First-principles data

Task: estimate the SCAN+rVV10 result for the (111) surface of Y3Al [Pm-3m] (8.2 Å film) (remark: doubtful: it includes the strain energy of another functional's geometry).
Answer: surface energy γ 1.17 J m-2

Task: estimate the DFT (LDA) result for Si substituting for As in Cu3AsS4 [I-42m] (1 in 4) (remark: doubtful: it includes the strain energy of another functional's geometry).
Answer: ΔE_sub -2.22 eV